First-principles data

## chalcopyrite CuGaSe2 (space group I-42d), temperature: 300, doping: 20
a constant relaxation time in r2SCAN with spin-orbit coupling results
CRTA Seebeck coefficient α at a p-type carrier density of 10²⁰ cm⁻³ and 300 K: 148 uV/K